* Ca-doped wurtzite Al$_{0.67}$Sc$_{0.33}$N with 6.25% cation substitution and compensating N vacancies on 2.08% of N sites, stress-free, Al$_{29}$Sc$_{16}$Ca$_3$N$_{47}$ SQS supercell, one configuration: DFT-r2SCAN v$_L$ along c at constant D 8.63 km s⁻¹